Compound & Functional & Remark & Valence offset (film less substrate) [eV] & Conduction offset (film less substrate) [eV] \\
\hline
ZnGeN$_{2}$(100)/BeO(10$\bar{1}$0) heterojunction & r2SCAN+rVV10 with HSE06 band edges & - & 1.99 & -4.35 \\
CuCrO$_{2}$(1$\bar{1}$02)/KZnF$_{3}$(100) heterojunction & r2SCAN+rVV10 with HSE06 band edges & - & 3.21 & 0.0895 \\
SrZn$_{2}$P$_{2}$(0001)/BiCuS$_{2}$(100) heterojunction & r2SCAN+rVV10 with HSE06 band edges & - & 0.102 & 0.345 \\
NaInS$_{2}$(10$\bar{1}$4)/BAs(110) heterojunction & r2SCAN+rVV10 with HSE06 band edges & - & -1.63 & -0.580 \\
KNdTe$_{2}$(10$\bar{1}$4)/BP(110) heterojunction & r2SCAN+rVV10 with HSE06 band edges & 4f levels left out & 0.233 & -0.128 \\
NiF$_{2}$(110)/Ca$_{4}$P$_{2}$O(001) heterojunction & r2SCAN+rVV10 with HSE06 band edges & - & -3.39 & 0.559 \\
P-3m1 CaMg2Bi2(0001) on P4mm BaTiO3(110), fit 3 & r2SCAN+rVV10 with HSE06 band edges & - & 3.91 & 1.20 \\
F-43m ZnTe(110) on R-3m B6P(10-11) & r2SCAN+rVV10 with HSE06 band edges & - & 0.759 & -0.410 \\